Q: What does optB88-vdW give for AuAlSeS in Pma2, no. 28?
A: The harmonic average of the effective mass of holes over crystal directions is 0.334 m_0, the Voigt–Reuss–Hill shear modulus is 14.47 GPa, the Hill-averaged Young's modulus is 36.39 GPa, the highest phonon frequency at q = 0 for the cell used in the calculation is 467.3 cm-1 and the Hill-averaged Poisson ratio is 0.258.

Task: estimate the r2SCAN result for CsRb₂At₃ in P3̄m1, no. 164.
Answer: effective mass of electrons 0.30 m_0